Computed values

Task: estimate the DD-r2SCANH with spin-orbit coupling result for cubic perovskite CsCaBr3.
Answer: DD-r2SCANH minimum direct gap minus fundamental gap 0.18 eV

Q: What does PBEsol give for LaPdSb (P63mc)?
A: The total magnetic moment per atom is 0.00 μB/atom.

Task: estimate the r2SCAN+U result for Li3MnOF3 (Pmmn).
Answer: theoretical Eg (direct) 2.56 eV

Q: What does phonons alone in r2SCAN, at 300 K give for YNi2P2 (I4/mmm)?
A: The r2SCAN electron mean free path at 300 K is 10.0 nm.

Q: What does HSE06 give for HgInF4 (P-1)?
A: The total magnetic moment per atom is 0.00 μB/atom.

Task: estimate the r²SCAN result for RbKCdSiS4 (I-4).
Answer: mass per unit volume 3.02 g/cm^3

Task: estimate the PBEsol result for BaNi2Ge (Pmmn).
Answer: minimum eigenvalue of the electron-phonon resistivity tensor ρe-ph at 300 K 13.74 μΩ cm, maximum-to-minimum directional resistivity ratio 10.61, phonon contribution to the electrical resistivity at 77 K (Ziman formula) 4.15 μΩ cm, phonon-limited TCR at 300 K 0.352 % per K, Drude scattering time τ at 300 K 18.5 fs and plasma frequency (PBEsol) 3.45 eV

Q: What does r2SCAN+rVV10 give for RaAsS3 (P21/c)?
A: The mass per unit volume is 4.65 g/cm^3, the E_hull (compound itself excluded from the hull) is 1 meV atom⁻¹ and the crystal binding energy relative to isolated atoms is 3.94 eV atom⁻¹.